vdW-DF2 predicts that MgOSr$_3$ (Pm$\bar{3}$m) has a ΔH$_f$ of -1.24 eV atom⁻¹.

PBEsol predicts that Hf$_3$Zn$_5$ (Pmmm) has a mean atomic volume of 16.5 Å^3/atom.

vdW-DF-C09 gives AlMoNiTa (F$\bar{4}$3m) (+1.5% strain along the [001] axis, no transverse cell relaxation) a density of electronic states g(E) within roughly 0.2 eV on either side of the Fermi level of 0.495 states/eV per atom, an average Fermi velocity of 2.299 10⁵ m/s, an E$_{strain}$ of 3.364 meV per atom and a uniaxial stress σ (positive in tension) of 4.623 GPa.

PBEsol gives Ag$_5$Zn$_3$ (Amm2) a mean atomic volume of 15.6 Å^3/atom.

PBEsol+SOC gives CoFeNb$_2$Zr$_2$ (P42$_1$2) a density of electronic states g(E) within roughly 0.4 eV on either side of the Fermi level of 1.225 states/eV per atom.

MACE-MPA-0 (machine-learned potential) gives CoInNiSb (Pmma) ((100) biaxial strain, ε = +3%) a mean atomic volume of 18.0 Å^3/atom.

SevenNet-l3i5 (machine-learned potential) predicts that In$_3$Ni$_5$ (Cmmm) ((010) biaxial strain, ε = -1.6%) has an E$_{strain}$ of 3.583 meV per atom and a direction-averaged in-plane stress σ$_{ip}$ (positive for tension) of -2.567 GPa.

PBEsol predicts that Mg$_2$N$_3$Nb (Cmce) has a mean atomic volume of 12.4 Å^3/atom.

HSE06 predicts that BaCaCuGe$_3$Zn$_4$ (P$\bar{4}$m2) ((001) biaxial strain, ε = -1.5%) has a calculated energy gap of 0.00 eV.

LDA predicts that ordered Ga$_{0.8}$Al$_{0.2}$P$_{0.4}$As$_{0.6}$ (Imm2) has a calculated minimum direct band gap of 1.089 eV.

rVV10 gives CmPd$_3$ (Pm$\bar{3}$m) (under uniaxial strain of +3% in the [110] direction) a net spin moment of 0.00 μB per atom.

HSE06 predicts that O$_7$SiSr$_3$Ti (I4mm) has a calculated energy gap of 3.21 eV.

r2SCAN gives Au$_4$Ti (Pnma) ((001) biaxial strain, ε = +0.75%) a density of electronic states g(E) within roughly 0.4 eV on either side of the Fermi level of 0.428 states/eV per atom, an E$_{strain}$ of 1.377 meV per atom and a direction-averaged in-plane stress σ$_{ip}$ (positive for tension) of 1.806 GPa.

HSE06 predicts that PbSe$_4$SnZn$_2$ (Pmmm) (remark: doubtful: it includes the strain energy of another functional's geometry) has a ΔH$_f$ of -0.40 eV atom⁻¹.

HSE06 predicts that Cd$_3$PbS$_2$Te$_2$ (Pm) (lattice fixed to that of Cd$_3$HgS$_2$Te$_2$) has a calculated minimum direct band gap of 1.589 eV.

PBEsol+U+SOC predicts that CoGdPb$_5$ (P4/mmm) has a density of electronic states g(E) within roughly 0.2 eV on either side of the Fermi level of 0.655 states/eV per atom, a maximum local spin moment of 6.912 μB and a max. abs. orbital moment on a single atom of 0.153 μB.

GFN1-xTB (tight binding) predicts that Ru$_8$V (I4/mmm) has a bulk elastic modulus of 221 GPa.

r2SCAN predicts that Ba$_2$Ni$_3$O$_8$ (C2/m) has a mean atomic volume of 13.1 Å^3/atom.

PBEsol gives TaRhAu (I4mm) a density of electronic states g(E) within roughly 0.2 eV on either side of the Fermi level of 0.592 states/eV per atom and an average Fermi velocity of 3.567 10⁵ m/s.

MS2 predicts that As$_2$MnO$_6$ (P$\bar{3}$1m) (lattice fixed to that of MnSb$_2$O$_6$) has a maximum local spin moment of 4.590 μB.

PET-OMat-S (machine-learned potential) gives MnPb$_3$S$_2$Te$_2$ (R$\bar{3}$m) a polycrystalline shear modulus in the Voigt-Reuss-Hill approximation of 11.35 GPa, a modulus of elasticity (Hill average) of 31.49 GPa, a C11 of 51.65 GPa, a C12 of 45.47 GPa, a C13 of 38.30 GPa and a C33 of 75.75 GPa.

LDA gives chalcopyrite lithium indium ditelluride (I$\bar{4}$2d) an electron effective mass of 0.19 m₀.

r2SCAN predicts that BaAl2HfO6 (R-3) has a density of 5.418 g/cc, an average distance from each atom to its closest neighbor of 1.989 Å, a cell parameter a of 5.119 Å, a c-axis lattice parameter of 18.87 Å and an avg. NN distance at the Al site (3 neighbors) of 1.890 Å.

r2SCAN predicts that F$_6$GaSc (R$\bar{3}$) (remark: doubtful: two programs disagree under PBEsol) has an average distance from each atom to its closest neighbor of 1.911 Å and a cell parameter a of 5.192 Å.

optB86b-vdW gives C8H6N2O2S4 (P-1) (at 1 GPa) a calculated energy gap of 1.08 eV.

r2SCAN+D3(BJ)-ATM gives Sc2CuGe3 (P-6m2) a density of electronic states g(E) within roughly 0.2 eV on either side of the Fermi level of 0.398 states/eV per atom.

HSE06 predicts that AlNZr$_3$ (Cmcm) (under uniaxial strain of -1.5% in the [001] direction) has a mean atomic volume of 17.2 Å^3/atom.

PET-OMat-S (machine-learned potential) gives AgPdRhZr (Pmmm) a ΔH$_f$ of -0.57 eV atom⁻¹.

r2SCAN gives Ni$_5$PdSe$_2$Te$_6$ (R3m) ((0001) biaxial strain, ε = -1%) an out-of-plane strain normal to (0001) of 1.046 %.

HSE06 gives ordered Rb$_{0.5}$K$_{2.5}$P (P3m1) a calculated energy gap of 0.76 eV.

PBEsol+DMFT gives CSiTiW (R3m) a calculated energy gap of 0.00 eV.

MACE-MPA-0 (machine-learned potential) predicts that ordered Zr$_{2.5}$Ti$_{0.5}$GaC (Amm2) has a polycrystalline shear modulus in the Voigt-Reuss-Hill approximation of 66.47 GPa, a modulus of elasticity (Hill average) of 170.9 GPa, a VRH Poisson's ratio of 0.285, a v$_L$ (polycrystal) of 5.810 km s⁻¹, a transverse sound velocity v$_t$ of the polycrystalline aggregate of 3.185 km s⁻¹ and a Debye temperature Θ$_D$ from the average sound velocity of 411.9 K.